DFT results

HfSi2 (Cmcm) (C49 structure, axes c < a < b) was studied in r2SCAN, where its Bader charge of Si (on the site beside 2 Si and 6 Hf) equals -0.86 e and its Bader charge of Hf (on the site beside 10 Si) equals 1.41 e.
the reaction Ru(PF3)4* → Ru(PF3)3* + PF3* on Ru(0001) was studied in harmonic transition-state theory on RPBE//rev-vdW-DF2 (remark: the saddle has no imaginary mode on a rigid slab), where its 200 °C forward rate constant, log10(k/s⁻¹) equals 11.4, its 300 °C forward rate constant, log10(k/s⁻¹) equals 11.5, its 400 °C forward rate constant, log10(k/s⁻¹) equals 11.6 and its common logarithm of the rate constant of the back reaction in s⁻¹ per site, at 300 °C and unit coverages equals -6.1.
Within HSE06, a pair made of O-site F and a Ga vacancy in monoclinic Ga2O3 (charge +1, spin 3/2, on the Ga site with 4 O at a mean 1.84 Å and the O site with 3 Ga at a mean 1.91 Å, about Cs symmetry, nucleus: Ga with 4 O at 1.82 to 1.87 Å, 1.87 Å from the atom with the most spin, mean of 2 alike) (remark: the ground state is unsure; the isotropic part lacks core polarization) is found to have a principal value of A(⁶⁹Ga) closest to zero of -31.9 MHz, a gallium-69 hyperfine parameter along the principal axis of second-strongest coupling of -33.5 MHz and a principal value of A(⁶⁹Ga) with the greatest magnitude of -33.8 MHz.
Within PBE0-D3(BJ)//ωB97X-D3(BJ), the gas-phase dissociation OsMe2 → OsMe + CH3 (remark: not checked against measurements) is found to have an energy required to break the bond at T = 0 K of 2.74 eV.
Within r2SCAN, Ti-site Re in anatase TiO2 is found to have a dNN(Re–O) at q = +2 of 1.84 Å, an off-centre displacement of the Re atom at charge +2 of 0.09 Å, a dNN(Re–O) at q = +1 of 1.88 Å, an off-centre displacement of the Re atom at charge +1 of 0.09 Å, a dNN(Re–O) at q = 0 of 1.98 Å and an off-centre displacement of the Re atom at charge 0 of 0.00 Å.
Within r2SCAN+rVV10, one Rh atom on a free-standing trigonal-prismatic (1H) WS2 monolayer missing two adjacent S atoms from its upper face (adsorbed state for incidence from below) (remark: this method missed its lab check) is found to have a signed height from the midplane of the layer, positive above of -2.74 Å.
An In atom (neighbours O at 2.07, 2.15, 2.21, 2.22, 2.24 and 2.27 Å; nearest metal Ga at 3.04 Å; 3.03 Å from the defect) at interstitial H (charge 0; as H on metal; nearest metals Zn at 1.7 Å, Zn at 1.8 Å, In at 3.0 Å, Zn at 3.1 Å and Ga at 3.5 Å) in amorphous InGaZnO4 with a low mass density of 5.24 g cm⁻³ was studied in HSE06 on r2SCAN geometries (remark: a learned potential made the glass; the structure isn't a minimum in HSE06; this form is never the stable one in HSE06), where its atomic s spin population ρs in the PAW sphere equals -0.001 electrons, its p-projected spin density integrated over the atomic PAW sphere equals -0.001 electrons and its on-site d spin population (PAW sphere) equals 0.000 electrons.
GaCl3 adsorbed on a full inhibitor layer of (dimethylamino)trimethylsilane (bound by SiMe3(NMe2) + H* → SiC3H9* + C2H7N; 2.7 per nm²) on amorphous Al2O3 with 7.2 OH per nm² (1.11 nm² cell) was studied in ωB97M-V//r2SCAN+rVV10 (remark: not checked against measurements; one patch of a glass that a learned potential made; the slab has a lower form), where its E_ads of the molecule (negative = bound) equals -1.45 eV.
Zr-substituted anatase TiO2 (3 Zr on Ti sites per 8 formula units) (stress-free P2 structure, one SQS configuration, indexed on the ideal anatase cell with a ≤ b, 0 K single-domain value at constant strain) was studied in r2SCAN+rVV10 with PBEsol's Born charges and ε∞ (remark: this method missed its lab check; a very soft mode makes the permittivity uncertain along one axis; the cell is polar, so this may be a frozen ferroelectric's response), where its lowest eigenvalue of ε(0) equals 22.9, its second-largest principal static dielectric constant equals 69.7 and its max. principal static k-value equals 171.
Within RPBE, Ag at the Σ17 (530)[001] symmetrical tilt grain boundary in body-centred cubic Mo (0.87 nm² per solute atom) (remark: only its sign in r2SCAN was checked against measurements) is found to have a Rice-Wang change in work of separation per solute atom, solute left in its as-cleaved position (negative if embrittling) of -0.69 eV.
Within PBEsol, Cu4 cluster on Ti(0001) (no reaction with the surface) (remark: the same calculation in r2SCAN+rVV10 missed its lab check; the program warned about an electronic state; the slab's magnetism may be an artefact) is found to have an energy of the heaped or upright form less the flat-lying form of 1.42 eV.
Within ωB97M-V//r2SCAN+rVV10, the reaction O-H* + Ru(dmbd)(CO)3 → O-Ru(CO)3(dmbd·H)* (Ru(dmbd)(CO)3 = tricarbonyl(2,3-dimethylbutadiene)ruthenium) at a full inhibitor layer of bis(dimethylamino)dimethylsilane (bound by SiMe2(NMe2)2 + H* → SiC4H12N* + C2H7N; 2.1 per nm²), less one molecule per cell, on amorphous SiO2 with 4.1 OH per 100 Å² of surface (1.45 nm² supercell) (remark: not checked against measurements; one patch of a glass that a learned potential made; the reference layer relaxed to a lower form; the slab has a lower form) is found to have an apparent activation energy relative to the separated reactants of 1.37 eV, an activation energy Ea referenced to the adsorbed state of 2.13 eV and an energy of the adsorbed products relative to the separated reactants of -0.43 eV.
Within ωB97X-D3(BJ), the transition state of the gas-phase ligand exchange TiBr4 + SiH2I2 → TiBr3I + SiH2BrI (singlet path) is found to have an abs(ν_imag) of 93 cm^-1 and a q_Hirshfeld (first reactant fragment) of -0.04 e.
Within HSE06 + transition-state theory with a kT/h prefactor, a Si dangling bond (backed by three Si, a centre of the Pb family) near the interface of SiO2 on (001) silicon (model 2) (1.1 Å into the Si from interface 1, total charge 0, reaction: Si-H → H in one of that atom's back bonds) (remark: one path at one site in one model; this method missed its lab check) is found to have a log10(kf/s⁻¹) with zero-point energy correction at 125 °C of -8.1, a log10(kf/s⁻¹) with zero-point energy correction at 400 °C of 0.7, a log10(k_reverse [s⁻¹]) at 125 °C, incl. ZPE of 10.2 and a log10(k_reverse [s⁻¹]) at 400 °C, incl. ZPE of 11.6.
the gas-phase reaction Si(CH3)3(OCH3) + Si(NH2)4 → Si(CH3)3(NH2) + Si(NH2)3(OCH3) (second reactant: a molecular model of an amino group; surface modeled: silicon nitride) was studied in transition-state theory with Eckart tunneling on PBE0-D3(BJ)//ωB97X-D3(BJ) (remark: not checked against measurements; part of the path wasn't followed, so the barrier may be higher), where its log10 of the bimolecular rate constant in cm³/(molecule·s) at 100 °C (high-pressure limit) equals -28.4, its log10 of the bimolecular rate constant in cm³/(molecule·s) at 200 °C (high-pressure limit) equals -25.9, its log10 of the bimolecular rate constant in cm³/(molecule·s) at 300 °C (high-pressure limit) equals -24.3 and its log10 of the bimolecular rate constant in cm³/(molecule·s) at 400 °C (high-pressure limit) equals -23.1.
An interstitial H atom in rhombohedral AlLaO3 (R-3c) (in the lowest-energy configuration along its migration path) was studied in HSE06 (remark: rough, as the host's stress is far from linear; a rival form or path lies close; not checked against measurements), where its relaxation volume for q = +1, EF at the VBM equals 4.1 Å3 and its relaxation volume ΔV_rel of the +1 charge state, Fermi energy at the conduction band edge equals 2.7 Å3.